Task: estimate the r²SCAN result for Pt2Ta3V3 (#155).
Answer: elastic constant C11 368 GPa, elastic constant C12 147 GPa, elastic constant C13 161 GPa, elastic constant C33 338 GPa, elastic constant C44 129 GPa and elastic constant C14 31.8 GPa

Task: estimate the r²SCAN result for Mg2In6Sn (P-1).
Answer: elastic constant C11 62.1 GPa, elastic constant C12 36.7 GPa, elastic constant C13 33.6 GPa, elastic constant C22 58.2 GPa, elastic constant C23 38.4 GPa and elastic constant C33 62.0 GPa

Task: estimate the r2SCAN+rVV10 result for Cl6InRb2Tl (#14).
Answer: elastic constant C46 1.5 GPa

Q: What does r²SCAN give for Au3Cu4Zn2 (#2)?
A: The elastic constant C45 is -5.5 GPa, the elastic constant C46 is 14.1 GPa and the elastic constant C56 is -1.0 GPa.

Q: What does r²SCAN give for InSc4Zn3 (#166)?
A: The elastic constant C11 is 158 GPa, the elastic constant C12 is 51.2 GPa, the elastic constant C13 is 31.0 GPa, the elastic constant C33 is 173 GPa, the elastic constant C44 is 39.5 GPa and the elastic constant C14 is -23.5 GPa.

Task: estimate the r²SCAN result for Co3Mg2P (#166).
Answer: elastic constant C11 276 GPa, elastic constant C12 80.1 GPa, elastic constant C13 73.9 GPa, elastic constant C33 309 GPa, elastic constant C44 79.9 GPa and elastic constant C14 14.1 GPa

Q: What does r²SCAN give for Fe2Ge4Zr3 (#12)?
A: The elastic constant C46 is 9.8 GPa.

Task: estimate the r2SCAN+rVV10 result for H6MgO16S4 (#14).
Answer: elastic constant C44 12.7 GPa, elastic constant C55 17.7 GPa, elastic constant C66 29.8 GPa, elastic constant C15 -4.5 GPa, elastic constant C25 -4.1 GPa and elastic constant C35 4.3 GPa

Task: estimate the r²SCAN result for ZrSi2O6 (C2/c).
Answer: elastic constant C11 170 GPa, elastic constant C12 82.9 GPa, elastic constant C13 40.2 GPa, elastic constant C22 182 GPa, elastic constant C23 59.5 GPa and elastic constant C33 191 GPa

Task: estimate the r²SCAN result for Ca2Cu4Ge4Y (#71).
Answer: elastic constant C11 170 GPa, elastic constant C12 55.6 GPa, elastic constant C13 41.5 GPa, elastic constant C22 167 GPa, elastic constant C23 48.7 GPa and elastic constant C33 164 GPa

Task: estimate the r2SCAN+rVV10 result for BaSr2S3 (P-3m1).
Answer: elastic constant C11 90.7 GPa, elastic constant C12 26.8 GPa, elastic constant C13 35.7 GPa, elastic constant C33 84.8 GPa, elastic constant C44 41.6 GPa and elastic constant C14 12.3 GPa

Task: estimate the r²SCAN result for MoO6Sb2 (#2).
Answer: elastic constant C45 2.1 GPa, elastic constant C46 -2.4 GPa and elastic constant C56 -1.8 GPa